Simulation summary

| Crystal | Symmetry | Case | Method | Remark | ⁹¹Zr anisotropic hyperfine coupling constant b (A∥ = a + 2b) [MHz] |
|---|---|---|---|---|---|
| monoclinic zirconia | - | Si$_{\mathrm{Zr}}$-C$_{\mathrm{O}}$, charge +3, spin 1/2, on the O site with 3 Zr at a mean 2.09 Å, about C1 symmetry, nucleus: Zr with 7 O at 2.03 to 2.35 Å, 3.37 Å from the atom with the most spin | r2SCAN on HSE06 geometries | the isotropic part lacks core polarization; in a test radical the isotropic part was over 25% off the all-electron value | -1.02 |
| ordered Hf$_{0.5}$Zr$_{0.5}$O$_2$ | Pc | Sc$_{\mathrm{Hf}}$-C$_{\mathrm{O}}$, polar orthorhombic phase, Hf and Zr in alternate (001) planes, charge +2, spin 1/2, on the O site with 1 Hf and 2 Zr at a mean 2.11 Å, about C1 symmetry, nucleus: Zr with 7 O at 2.09 to 2.26 Å, 3.21 Å from the atom with the most spin | PBEsol on HSE06 geometries | the isotropic part lacks core polarization | -2.32 |